ScCoRu (P4122); r2SCAN meta-GGA; maximum atomic magnetic moment μ_max: 1.64 μB; spontaneous magnetization: 0.39 T; magnitude of the spin polarisation of the Fermi-level density of states: 37 %; E(lowest non-FM order) − E(FM): 47 meV per magnetic atom
Sc3C2 (Fddd); r2SCAN meta-GGA (remark: the magnetic order is undecided); maximum atomic magnetic moment μ_max: 0.08 μB; spontaneous magnetization: 0.15 T; magnitude of the spin polarisation of the Fermi-level density of states: 34 %
Y₂RuTe₂ (P3̄m1, trigonal); r²SCAN+rVV10 (remark: the magnetic order is undecided); maximum atomic magnetic moment μ_max: 1.82 μB; spontaneous magnetization: 0.00 T; magnitude of the spin polarisation of the Fermi-level density of states: 0.00 %; E(lowest non-FM order) − E(FM): -1.1 meV per magnetic atom
Ti4Fe3Hg3 (P4/mmm); r2SCAN meta-GGA (remark: the magnetic order is undecided); maximum atomic magnetic moment μ_max: 1.75 μB; spontaneous magnetization: 0.00 T; magnitude of the spin polarisation of the Fermi-level density of states: 0.00 %
GdTi₄C₂O₄ (Cmcm, orthorhombic); r2SCAN meta-GGA (remark: the magnetic order is undecided); maximum atomic magnetic moment μ_max: 6.85 μB; spontaneous magnetization: 0.68 T; magnitude of the spin polarisation of the Fermi-level density of states: 4 %; E(lowest non-FM order) − E(FM): 0.0 meV per magnetic atom
ScHfCo2Si2 (Pmn21); r2SCAN meta-GGA; maximum atomic magnetic moment μ_max: 0.94 μB; spontaneous magnetization: 0.00 T; magnitude of the spin polarisation of the Fermi-level density of states: 0.00 %; E(lowest non-FM order) − E(FM): -28 meV per magnetic atom
VIr₂N (R3m, rhombohedral); r2SCAN meta-GGA (remark: the magnetic order is undecided); maximum atomic magnetic moment μ_max: 0.28 μB; spontaneous magnetization: 0.03 T; magnitude of the spin polarisation of the Fermi-level density of states: 9 %; E(lowest non-FM order) − E(FM): 0.1 meV per magnetic atom
K₂FeO₄ (dipotassium ferrate) (Pnma, orthorhombic); r²SCAN+U (remark: the magnetic order is undecided); maximum atomic magnetic moment μ_max: 1.42 μB; spontaneous magnetization: 0.00 T; E(lowest non-FM order) − E(FM): -1 meV per magnetic atom
Ti2Ge (I4/mmm); r2SCAN meta-GGA; maximum atomic magnetic moment μ_max: 0.59 μB; spontaneous magnetization: 0.00 T; magnitude of the spin polarisation of the Fermi-level density of states: 0.00 %; E(lowest non-FM order) − E(FM): -10 meV per magnetic atom
Ti5Sn4 (P63/mcm); r2SCAN meta-GGA (remark: the magnetic order is undecided); maximum atomic magnetic moment μ_max: 0.50 μB; spontaneous magnetization: 0.06 T; magnitude of the spin polarisation of the Fermi-level density of states: 15 %; E(lowest non-FM order) − E(FM): 0.0 meV per magnetic atom
NaBiNi₂Te₂ (P6₃/mmc, hexagonal); r2SCAN meta-GGA (remark: the magnetic order is undecided); maximum atomic magnetic moment μ_max: 0.09 μB; spontaneous magnetization: 0.02 T; magnitude of the spin polarisation of the Fermi-level density of states: 12 %; E(lowest non-FM order) − E(FM): 0.0 meV per magnetic atom
Mn₅Si₂ (P4₁2₁2, tetragonal); r2SCAN meta-GGA (remark: the magnetic order is undecided); maximum atomic magnetic moment μ_max: 3.56 μB; spontaneous magnetization: 0.13 T; magnitude of the spin polarisation of the Fermi-level density of states: 5 %